Calculated properties

transition state of the gas-phase abstraction Ti(N(CH3)2)2Cl2 + SiH3 → Ti(N(CH3)2)2Cl + SiH3Cl, doublet path | ωB97X-D3(BJ) | r(Ti–Cl) for the bond being broken 2.38 Å | Mayer bond order of the breaking Ti–Cl bond 0.69 | Si-Cl distance (forming bond) 2.43 Å | Si–Cl Mayer bond order (forming bond) 0.49